DFT results

* Zr2GeAsTe2 (P-4m2): PBEsol D(E) averaged from about 0.2 eV below to about 0.2 eV above EF 0.312 states/eV per atom
* ZnLaPN (R3m): r2SCAN+D3(BJ)-ATM+SOC D(E) averaged from about 0.2 eV below to about 0.2 eV above EF 0.906 states/eV per atom, mean Fermi speed 2.468 10⁵ m/s
* NaCl-type InAs, +2% biaxial strain in the (001) plane, other dimensions held: vdW-DF3-opt2 D(E) averaged from about 0.2 eV below to about 0.2 eV above EF 0.627 states/eV per atom, mean Fermi speed 7.987 10⁵ m/s, E_strain 8.421 meV per atom, mean in-plane normal stress in the tension-positive convention 2.854 GPa
* PtZn2Ge (P63/mmc): HSE06 D(E) averaged from about 0.2 eV below to about 0.2 eV above EF 0.151 states/eV per atom
* MnP-type PtSi, -2% uniaxial strain along [001]: mBEEF D(E) averaged from about 0.2 eV below to about 0.2 eV above EF 0.206 states/eV per atom, E_strain 4.160 meV per atom, σ (uniaxial, tension positive) -4.495 GPa
* Ti3C2N (I4/mmm), on the lattice of Zr3C2N: r2SCAN D(E) averaged from about 0.2 eV below to about 0.2 eV above EF 0.350 states/eV per atom, Drude plasma energy ħω_p averaged over directions 4.352 eV, ħω_p,ab 4.353 eV, Drude plasma frequency for light polarized along c 4.350 eV, ρ × λ (directional average) 13.89 10⁻¹⁶ Ω m², ρ0λ within the basal plane 13.79 10⁻¹⁶ Ω m²
* MnF3 (Pm-3m): r2SCAN+SOC D(E) averaged from about 0.2 eV below to about 0.2 eV above EF 0.132 states/eV per atom, maximum atom-resolved spin moment 3.806 μ_B, maximum magnitude of the site-projected orbital moment 0.016 μ_B [expt.: MnF3 (monoclinic, C2/c): ordered moment 4 μB (for Mn, neutron diffraction)]
* Ag3Pt (P63/mmc): TASK D(E) averaged from about 0.2 eV below to about 0.2 eV above EF 0.251 states/eV per atom